Calculated properties

crystal & space group & case & theory & remark & result & lab value \\
\hline
Cs₄N₆BrCl & Cmmm & - & GGA-PBEsol & - & volume per atom 26.0 Å³ per atom & - \\
Hg₃STe₂ & I4̄m2 & - & GGA-PBEsol & without LO-TO splitting & highest optical phonon frequency at Γ 211 cm^-1 & - \\
Al2Te3 & I41md & Zn substituting for Al, 1 in 12 & AM05 & - & calculated largest energy gap near the Fermi level 1.369 eV; calculated electronic gap between occupied and empty levels 0.000 eV & undoped Al2Te3 (phase not stated): band gap 2.4 eV \\
tetragonal hafnium oxide & - & (101) surface plane, 5.8 Å thick & DFT-LDA & - & calculated lowest direct bandgap 4.320 eV & bulk HfO2 (phase not stated): smallest direct gap 5.9 eV \\
Nb5Te & Cmmm & neutral Nb vacancy (site 3 of 3), 24-atom cell, Nb-rich & optB86b-vdW & doubtful: it includes the strain energy of another functional's geometry & formation energy 2.93 eV & - \\
Cu3Au-type Pt₃Ti & - & Y on the Ti site, sublattice concentration 1/8 & HISS & - & DOS within ~0.4 eV of EF 0.195 states/eV per atom & - \\
Ru₂Y₄Mg₃ & P2/m & (110) surface plane, 3.4 Å thick & HSE06 hybrid DFT & - & DOS within ~0.2 eV of EF 0.603 states/eV per atom & - \\
ZrHfBa₃O₇ & Cmcm & - & GGA-PBEsol & - & me* 0.51 mₑ & - \\
Ti2PdSi2 & P4/mbm & - & optB86b-vdW & - & DOS within ~0.2 eV of EF 0.541 states/eV per atom & - \\
orthorhombic lanthanum titanium trioxide & - & (100) surface plane, 5.6 Å thick & r2SCAN meta-GGA & - & WF 2.57 eV & - \\
Al₃Ga₄P₇ & R3 & - & HISS & - & calculated largest energy gap near the Fermi level 2.572 eV; calculated electronic gap between occupied and empty levels 2.572 eV & - \\
AlV₃Nb₂ & P6₃/mmc & Mn on the Nb site, sublattice concentration 1/12 & EV93 & - & DOS within ~0.4 eV of EF 1.092 states/eV per atom; degree of spin polarisation around EF -1.13 %; net spin magnetisation per cell 1.277 μ_B; largest on-site spin moment 2.966 μ_B & - \\
Ti₂CaO₄ & Cmcm & Mn on the Ti site, sublattice concentration 1/12 & r²SCAN+rVV10 & - & energy of substitution 1.84 eV & - \\
Ni₅Fe & Cmmm & (010) surface plane, 10.4 Å thick & HSE06 hybrid DFT & doubtful: the run may have ended in a false, metastable or unconverged electronic or spin state & net magnetization 1.15 Bohr magnetons per atom & - \\
Rb3O4F & I4/mmm & (100) surface, 6.1 Å film & HSEsol & doubtful: it includes the strain energy of another functional's geometry & surface energy γ 0.23 J/m2 & - \\
Pd₂LaBaSb₂ & P3̄m1 & (112̄0) surface plane, 6.8 Å thick & WC & doubtful: it includes the strain energy of another functional's geometry & surface energy γ 1.00 J/m2 & - \\
InTi₂S & R3m & (112̄0) surface plane, 10.0 Å thick & BEEF-vdW & - & WF 3.83 eV & - \\
IrSr₂Ge & Amm2 & (110) surface plane, 9.5 Å thick & r2SCAN meta-GGA & - & WF 2.94 eV & - \\
ordered Sc₁.₅In₀.₅N & P6₃/mmc & C on the N site, sublattice concentration 1/12 & MACE-MPA-0 (machine-learned potential) & - & energy of substitution 2.36 eV & - \\
AuAsS₄ & P1̄ & neutral S vacancy defect (site 2 of 4), 36-atom cell, μi = μi(pure element) & MACE-MPA-0 (machine-learned potential) & doubtful: it includes the strain energy of another functional's geometry & formation energy 0.63 eV & - \\
SnPd₈Pt₂ & C2/m & - & r²SCAN+rVV10 & - & formation energy from the elements -0.22 eV atom⁻¹ & - \\
NbF₄ (niobium tetrafluoride) & I4/mmm & 2D sheet, 2L & rVV10 & - & cleaving energy 0.44 J/m2 & - \\
Sc₂BaS₃ & P3̄m1 & (112̄0) surface plane, 7.6 Å thick & HSE06 hybrid DFT & - & calculated E_gap 0.00 eV & - \\
Sc2TiMnSi2 & P-4m2 & (001) surface, 21.1 Å film & r2SCAN meta-GGA & doubtful & DOS within ~0.2 eV of EF 0.530 states/eV per atom; degree of spin polarisation around EF -23.19 %; largest on-site spin moment 3.176 μ_B & - \\